Within PBE0-D3(BJ)//ωB97X-D3(BJ), the reaction Ti(CH3)Cl3(g) + Si2H6(g) → Ti(SiH3)Cl3(g) + SiH3CH3(g) (remark: not checked against measurements; a lower saddle may exist) is found to have an activation enthalpy at 298 K (from separated reactants, singlet path) of 126.1 kJ/mol. Within ωB97M-V/SMD//B3LYP-D4, the aqueous SiH2(OH)-Ge(SiH3)3 + HF reaction (Si–Ge cleavage, SiGe cluster model) (microsolvated by 3 extra waters, 1 mol/L etchant, associative route) (remark: this method missed its lab check; in ωB97M-V/SMD it lies below a neighboring minimum, so is no barrier from that side; the vibrations don't confirm a saddle) is found to have a Gibbs energy of the second transition state relative to the separated reactants (Si-Ge breaks, 25 °C) of 39.9 kJ/mol. solid Zr(C13H14Si)(NMe2)2 (C13H14Si has SMILES c1c[cH-]c([Si]2(c3cc[cH-]c3)CCC2)c1) (molecular crystal, space group P-1, 2 formula units per primitive cell) was studied in rev-vdW-DF2, where its mean Zr-N bond length equals 2.100 Å, its mean Zr-C bond length equals 2.581 Å, its shortest intermolecular C-H contact equals 2.71 Å, its shortest intermolecular H-H contact equals 2.19 Å and its shortest intermolecular C-C contact equals 3.36 Å. Within HSE06 on r2SCAN geometries, an In atom (bonded to 5 O; 2.90 Å from the defect) at interstitial H (charge -1; as a hydroxyl; nearest metals Zn at 2.4 Å, In at 2.6 Å, In at 2.7 Å, In at 2.7 Å and In at 2.8 Å) in amorphous In-Ga-Zn-O (In:Ga:Zn = 5:1:3) (remark: such values missed their lab check, which had only other elements; a learned potential made the glass; it may ionize in a larger cell; metals trap two of the electrons, and in HSE06 such forms are almost never as stable as charge +1) is found to have a quadrupole coupling C_Q of ¹¹⁵In of -211 MHz. diffusion of the Si self-interstitial along the Σ11 (113)[1-10] symmetric tilt grain boundary in fluorite CoSi2 was studied in GGA-PBEsol (remark: not checked against measurements; may depend on the cell's width; the defect's lowest form includes an antisite, and might come apart), where its migration barrier in the easiest direction minus the bulk's equals -1.67 eV and its migration barrier in the easiest direction minus the bulk's, plus the segregation energy equals -1.96 eV. Within ωB97M-V//ωB97X-D3(BJ), gaseous ZnMe(OH) (name: hydroxo(methyl)zinc) (remark: not checked against measurements; more diffuse functions might bind the anion more; the ion is at best metastable) is found to have an adiabatic electron affinity of -0.26 eV and an anion vertical detachment energy of 0.04 eV. Within r²SCAN, interstitial hydrogen in orthorhombic ordered Hf0.5Zr0.5O2 (#65) is found to have a Bader charge of the H atom (defect charge +1) of 0.59 e and a Bader charge of the H atom (defect charge -1) of -0.52 e. The complex formed by boron incorporated on the silicon sublattice and interstitial oxygen in beta-Si3N4 (charge -1, atom: B with 4 N at 1.57 to 1.65 Å, part of the defect) was studied in r2SCAN ΔSCF (remark: such values missed their lab check, which had only other elements), where its core-level B 1s binding-energy shift (relative to B on Si's site at charge -1) equals 0.04 eV, its initial-state part of the B 1s shift (relative to B on Si's site at charge -1) equals 0.05 eV and its final-state (screening) part of the B 1s shift (relative to B on Si's site at charge -1) equals -0.01 eV. wurtzite AlN with Sc on 25% of the cation sites ((0001) film at +2% biaxial strain, one quasi-random Al36Sc12N48 cell, single domain) was studied in DFT-LDA (remark: not checked against measurements), where its piezoelectric constant e33 equals 3.25 C/m², its piezoelectric constant e31 equals -0.76 C/m², its piezoelectric constant e15 equals -0.16 C/m² and its piezoelectric constant e31,f of a clamped film equals -3.22 C/m². Within ωB97M-V//PBE0-D3(BJ), the gas-phase reaction Al(CH3CH(CH3)O)I2 → Al(CH3)I2 + CH3CHO (remark: not checked against measurements) is found to have a reaction enthalpy at 298 K of 160.1 kJ/mol. Within ωB97M-V//ωB97X-D3(BJ), the fragmentation of an isolated WO2(OH) molecule into WO2⁻ and OH upon electron attachment (remark: not checked against measurements) is found to have a thermochemical threshold energy at 0 K of 3.14 eV. Within rev-vdW-DF2, the band of the symmetric N-H stretch of NH2 bonded to Si (4 modes per cell) at the reacting site before the step N-H* + HfCl4 → N-HfCl3* + HCl on silicon (100)-(2×1) surface with one NH2 group and one hydrogen atom per dimer and the groups lined up on one side of the row (in-plane cell area of 1.2 nm²) is found to have a harmonic wavenumber (intensity-weighted mean) of 3368 cm-1.